We ran PBEsol ΔSCF on r2SCAN geometries on Sb on Si's site in Si2N2O [Cmc21] (charge -1, atom: O with 1 Si at 1.63 Å and 1 Sb at 2.07 Å, 2.1 Å from the defect) (remark: such values missed their lab check) and found that its O 1s core-electron binding energy shift (ΔCEBE) relative to the pristine lattice is -2.67 eV.
We ran CCSD(T)//ωB97X-D3(BJ) on gaseous Ta(NtBu)H3 (name: (tert-butylimido)trihydridotantalum) (remark: not checked against measurements) and found that its vertical ionisation energy (VIE) is 9.83 eV, its adiabatic IE with rearrangement upon ionization is 8.28 eV, its vertical electron affinity EA_v is 0.44 eV, its EA_ad is 0.76 eV and its vertical photodetachment energy of the anion is 1.03 eV.
When As on B's site in zinc-blende BP [F-43m] is calculated with HSE06 hybrid DFT (remark: a further charge may be stable), the most positive thermodynamically stable charge state is 2 e and the lower end of the stable charge-state range is 0.00 e.
When the aqueous half-reaction [Mn(NH3)(H2O)5]³⁺ + H2O + e⁻ ⇌ [Mn(NH3)(H2O)6]²⁺ is calculated with ωB97M-V/SMD//B3LYP-D4 with no outer waters and a literature proton hydration energy (remark: this method missed its lab check; the method's mean absolute error on like measurements is 0.49 V), the E° vs SHE is 1.97 V.
We ran HSE06 hybrid DFT on orthorhombic Pca2_1 ZrO₂ doped with Sn on 3.12% of the cation sites, with uncompensated vacancies on 1.56% of the O sites (stress-free, one quasi-random Zr31SnO63 cell) (remark: not checked against measurements) and found that its a is 5.280 Å, its cell parameter b is 5.051 Å and its c is 5.093 Å.
When PtTe [R3̄m] (r2SCAN structure) is calculated with LAK + Boltzmann transport with a constant mean free path (remark: the same calculation in r2SCAN missed its lab check; without dispersion, so weakly bound layers or chains may lie too far apart), the apparent carrier conc. n_Hall at 295 K (from magnitude of avg. RH) is 3.46 ×10²² cm⁻³ and the carrier Hall mobility normalised to a mean free path of 1 nm at 295 K is 1.45 cm²/(V s).
When Ni(111) slab with adsorbed atomic C is calculated with rev-vdW-DF2 (remark: this method missed its lab check), the formation energy relative to CH₄(g) and H₂(g) is 1.97 eV.
When the reaction NBN* → BN* + N* on Mo(110) is calculated with rev-vdW-DF2 (remark: not checked against measurements), the reaction energy with each species adsorbed separately is -0.20 eV.